DFT results

Task: estimate the PBEsol result for neutral antisite cobalt on the iron sublattice (site 1 of 3) in Fe14CoPt [Pm-3m] (32-atom supercell, elemental reference states).
Answer: defect formation enthalpy ΔH_f -0.07 eV

Task: estimate the BEEF-vdW result for a (010)-oriented ScSbTe3 surface [Pnma] (6.3 Å thick film) (remark: doubtful: it includes the strain energy of another functional's geometry).
Answer: E_surf 0.49 J/m²

Task: estimate the HSE06 result for the (001) surface of CaLaCuTe3 [P21/m] (9.6 Å film).
Answer: E_surf 0.24 J/m²

Q: What does HISS give for the (100) surface of NbWMo2 [Immm] (7.9 Å film)?
A: The electronic DOS in a window of about ±0.2 eV centered on the Fermi energy is 0.563 states/eV per atom.